At the PET-OMat-S (machine-learned potential) level, Ga1 Nb6 Sn1 (Pm-3, no. 200) (remark: doubtful: the cell and its end members may not have kept one structure) shows a ΔE_mix vs. Pm-3n Nb3Sn and Pm-3n Nb3Ga of 15.50 meV atom⁻¹.